LMBJ run on CsCl-type MgO, under 4 GPa finished: average electron effective mass = 0.38 mₑ